Calculated properties

Calculations on thermal ALD Ir on Ir(111), pulse sequence Ir(CH2CHCH2)(CO)3 → O2 → H2 (doses: 10 Pa for 2 s then 100 Pa for 10 s then 100 Pa for 10 s, with 5 s purges) with a mean-field microkinetic model on rev-vdW-DF2 (worse than guessing on published processes) (remark: this model missed its lab check; the model has no sink for the precursor's carbon, so any that stays limits growth; unlimited, CVD-like growth from an endless supply of gas, with solid C favoured) yield a net Ir gain per ALD cycle at a substrate temperature of 100 °C of 3.3 atoms/nm², a net Ir gain per ALD cycle at a substrate temperature of 200 °C of 38 atoms/nm² and a net Ir gain per ALD cycle at a substrate temperature of 300 °C of 17 atoms/nm².